First-principles data

compound, space group, system, method, remark, result
orthorhombic Fe2CoNi2, Imm2, -, GGA-PBE, doubtful: the cell and its end members may not have kept one structure, energy of mixing from Fe2Ni3 and Fe2Co3 in the Immm structure 25.55 meV/atom
marcasite FeTe2 (001) surface, Pnnm, 9.7 Å thick layer, vdW-DF-cx, doubtful, density of states within about 0.2 eV of the Fermi level 0.972 states/eV per atom
trigonal ordered Ge0.5Si0.5C, P3m1, "neutral silicon antisite on the germanium site (site 1 of 2), biaxial ε∥ = -1% on (0001), 32 atoms/cell", HSE, -, computed widest gap near the Fermi level 2.600 eV; computed gap between filled and empty levels 2.600 eV
BiSbSeTe2, -, "Sn substituting for Bi in a sheet, 1 in 4", HSE, doubtful, work function 5.08 eV
orthorhombic InGaAlP3 (010) surface, Imm2, 4.0 Å thick layer, GGA-PBE, -, ionization potential 5.52 eV
O3-NaTiO2, R-3m, "(11-20) surface, 7.5 Å film", GGA-PBE, -, density of states within about 0.2 eV of the Fermi level 0.413 states/eV per atom
trigonal InAlBAs3, P3m1, "cadmium incorporated on the indium sublattice, sublattice concentration 1/4", GGA-PBE, -, density of states within about 0.4 eV of the Fermi level 0.108 states/eV per atom
tetragonal RuPd2NiGe2, P-4m2, "iron incorporated on the ruthenium sublattice, sublattice concentration 1/4", GGA-PBE, -, lattice constant a 3.680 Å; lattice constant c 6.479 Å; mean distance from the doped site to its 8 nearest neighbours 2.493 Å; change in volume per atom -0.930 %